Simulation summary

In3AlN4 in P-43m, -1% biaxial strain in the (001) plane
functional: PBE0
computed band gap E_g: 2.18 eV